DFT results

According to HSE06 hybrid DFT, Sr₂Mn₄SnSi₃ [Amm2] has a computed bandgap of 0.00 eV.